Calculated properties

## Y2OsPt3Si4 (space group P-4m2), under biaxial strain of +2.4% in the (001) plane
GGA-PBEsol results
volume: 17.1 Å³/atom

## CoAl8 (space group I4/mmm)
WC results
volume: 15.0 Å³/atom